silanol-terminated SiO2 (α-cristobalite, (101) face) with 4.9 single ≡Si–OH sites per nm², C atom (in C5H15N2Si; bonded to 3 H and Si) of the adsorbed product of the step O-H* + SiMe2(NMe2)2 → O-SiMe(NMe2)2* + CH4, adsorbed at a surface density of 0.61 × 10¹⁴ per cm² / HSE06 ΔSCF on r2SCAN+rVV10 geometries (remark: not checked against measurements; the product may have lower forms) / core-level C 1s binding-energy shift (relative to C bonded to 3 H and Si in gaseous SiMe2(NMe2)2): 0.25 eV
low-density a-InGaZnO4 (ρ = 5.53 g/cm³), O atom (of a hydroxyl; neighbours Ga at 1.84 Å (which has 5 O), Zn at 1.95 Å (4 O); H at 0.962 Å; 0.96 Å from the defect) at interstitial H (charge -1; as a hydroxyl; nearest metals Ga at 2.4 Å, Zn at 2.5 Å, Ga at 2.7 Å, In at 2.9 Å and Zn at 3.0 Å) / HSE06 on r2SCAN geometries (remark: such values missed their lab check; a learned potential made the glass; metals trap two of the electrons, and in HSE06 such forms are almost never as stable as charge +1; includes a lasting rearrangement of the glass; the sign means little, as η is near 1) / quadrupole coupling C_Q of ¹⁷O: -6.99 MHz / field-gradient asymmetry η: 0.90
Si (Fd-3m), recoiling Si atom, bonded to 4 Si, 144-atom cell at 0 K, kicked along [1 -0.62 0.12], 43° from pointing at a bonded neighbour, on a line that passes 1.0 Å from the Si atom 3.7 Å ahead, one trajectory after a recoil of 17.2 eV / HSE06 on r2SCAN geometries (remark: not checked against measurements) / potential energy over the perfect crystal's (at the trajectory's highest frame): 15.37 eV
benzene adsorbed on fluorinated monoclinic HfO2(-111), with 18.3 F per nm², not dissociated, surface concentration 0.76E14 cm-2 / RPBE-D3//r2SCAN+rVV10 (remark: not checked against measurements; the surface is metastable, as it has a lower form) / adsorption energy (negative if bound): -0.47 eV
amorphous Si3N4 film surface with NH2 and NH site densities of 4.3 and 4.3 nm⁻², respectively, reaction N-H* + MoCl5 → N-MoCl4* + HCl at a full inhibitor layer of pinacolborane (bound by HBpin + H* → BC6H12O2* + H2; 1.7 per nm²), A = 1.16 nm² per cell / HSE06-D3(BJ)//r2SCAN+rVV10 (remark: not checked against measurements; its edge-sharing tetrahedra may be unusually reactive; one patch of a glass that a learned potential made; the slab has a lower form) / transition-state energy (relative to the separated reactants): 0.15 eV / shift of the transition-state energy by the inhibitor (inhibited less uninhibited surface, each at its best site): 1.41 eV
near-surface N out-diffusion in W(110), initial state: most stable site 2.15–4.3 Å deep, final state: most stable subsurface site down to 2.15 Å, moving atom: the most weakly adsorbed of 3 N per cell (5.3 nm⁻²), others remain adsorbed / BEEF-vdW + harmonic transition-state theory on rescaled rev-vdW-DF2 geometries and vibrations (remark: not checked against measurements) / log10 of the rate constant in s⁻¹ (200 °C): 0.6 / log10 of the rate constant in s⁻¹ (300 °C): 2.8 / log10 of the rate constant in s⁻¹ (400 °C): 4.3
thermal ALD of Ru on Ru(0001) from Ru(tmm)(CO)3, then O3, then H2, doses: 10 Pa for 2 s then 100 Pa for 10 s then 100 Pa for 10 s, with 5 s purges, tmm: trimethylenemethane / a mean-field microkinetic model on RPBE//rev-vdW-DF2 (worse than guessing on published processes) (remark: this model missed its lab check; the model has no sink for the precursor's carbon, so any that stays limits growth) / lowest temperature of the ALD window (scanned from 50 to 400 °C): 125 °C
BH3(ads) → BH2(ads) + H(ads) on Mo(110) at a F precoverage of 7.1 nm⁻², in-plane cell area 1.12 nm² / optB88-vdW//rev-vdW-DF2 (remark: not checked against measurements; the layer rearranges into a higher form than its reference, and a lower one may exist) / reaction energy (each species adsorbed separately): -0.03 eV